Computed values

Task: estimate the scalar-relativistic r²SCAN result for an isolated pair of neutral V and Bi atoms (lowest electronic state found).
Answer: energy of the next electron configuration found above the lowest at 1.4 Å separation 0.09 eV, energy of the next electron configuration found above the lowest at 1.5 Å separation 0.47 eV, energy of the next electron configuration found above the lowest at 1.8 Å separation 0.29 eV, energy of the next electron configuration found above the lowest at 2 Å separation 0.31 eV, energy of the next electron configuration found above the lowest at 2.2 Å separation 0.66 eV and energy of the next electron configuration found above the lowest at 2.4 Å separation 0.54 eV

Task: estimate the scalar-relativistic r²SCAN result for a two-atom system of uncharged Ag and W in free space (lowest electronic state found).
Answer: energy of the next electron configuration found above the lowest at 0.4 Å separation 0.02 eV, energy of the next electron configuration found above the lowest at 0.45 Å separation 0.67 eV, energy of the next electron configuration found above the lowest at 0.5 Å separation 0.61 eV, energy of the next electron configuration found above the lowest at 0.6 Å separation 0.40 eV, energy of the next electron configuration found above the lowest at 0.7 Å separation 0.04 eV and energy of the next electron configuration found above the lowest at 0.8 Å separation 0.19 eV

Q: What does scalar-relativistic r²SCAN give for an isolated pair of neutral Sn and Sb atoms (lowest electronic state found)?
A: The energy of the next electron configuration found above the lowest at 0.5 Å separation is 0.23 eV, the energy of the next electron configuration found above the lowest at 0.6 Å separation is 0.86 eV, the energy of the next electron configuration found above the lowest at 0.7 Å separation is 0.17 eV, the energy of the next electron configuration found above the lowest at 0.8 Å separation is 0.14 eV, the energy of the next electron configuration found above the lowest at 0.9 Å separation is 0.92 eV and the energy of the next electron configuration found above the lowest at 2.2 Å separation is 0.56 eV.

Q: What does scalar-relativistic r²SCAN give for a two-atom system of uncharged N and Cr in free space (lowest electronic state found)?
A: The energy of the next electron configuration found above the lowest at 0.15 Å separation is 0.94 eV, the energy of the next electron configuration found above the lowest at 0.2 Å separation is 0.79 eV, the energy of the next electron configuration found above the lowest at 0.25 Å separation is 0.88 eV, the energy of the next electron configuration found above the lowest at 0.4 Å separation is 1 eV, the energy of the next electron configuration found above the lowest at 0.45 Å separation is 0.94 eV and the energy of the next electron configuration found above the lowest at 0.5 Å separation is 0.91 eV.

Q: What does scalar-relativistic r²SCAN give for a two-atom system of uncharged Ti and Sr in free space (lowest electronic state found)?
A: The energy of the next electron configuration found above the lowest at 0.6 Å separation is 0.48 eV, the energy of the next electron configuration found above the lowest at 0.7 Å separation is 0.37 eV, the energy of the next electron configuration found above the lowest at 0.8 Å separation is 0.05 eV, the energy of the next electron configuration found above the lowest at 0.9 Å separation is 0.75 eV, the energy of the next electron configuration found above the lowest at 1 Å separation is 0.78 eV and the energy of the next electron configuration found above the lowest at 1.1 Å separation is 0.90 eV.

Q: What does scalar-relativistic r²SCAN give for a two-atom system of uncharged Li and Lu in free space (lowest electronic state found)?
A: The energy of the next electron configuration found above the lowest at 0.4 Å separation is 0.28 eV, the energy of the next electron configuration found above the lowest at 0.45 Å separation is 0.77 eV, the energy of the next electron configuration found above the lowest at 2 Å separation is 0.99 eV, the energy of the next electron configuration found above the lowest at 2.2 Å separation is 0.67 eV and the energy of the next electron configuration found above the lowest at 2.4 Å separation is 0.34 eV.

Q: What does scalar-relativistic r²SCAN give for a two-atom system of uncharged Se and Ta in free space (lowest electronic state found)?
A: The energy of the next electron configuration found above the lowest at 1.3 Å separation is 0.82 eV, the energy of the next electron configuration found above the lowest at 1.4 Å separation is 0.11 eV, the energy of the next electron configuration found above the lowest at 1.5 Å separation is 0.07 eV, the energy of the next electron configuration found above the lowest at 1.6 Å separation is 0.16 eV, the energy of the next electron configuration found above the lowest at 1.8 Å separation is 0.15 eV and the energy of the next electron configuration found above the lowest at 2 Å separation is 0.11 eV.

Q: What does scalar-relativistic r²SCAN give for a two-atom system of uncharged K and Tl in free space (lowest electronic state found)?
A: The energy of the next electron configuration found above the lowest at 0.45 Å separation is 0.39 eV, the energy of the next electron configuration found above the lowest at 0.5 Å separation is 0.44 eV, the energy of the next electron configuration found above the lowest at 0.6 Å separation is 0.43 eV, the energy of the next electron configuration found above the lowest at 0.7 Å separation is 0.96 eV, the energy of the next electron configuration found above the lowest at 1.8 Å separation is 0.98 eV and the energy of the next electron configuration found above the lowest at 2 Å separation is 0.89 eV.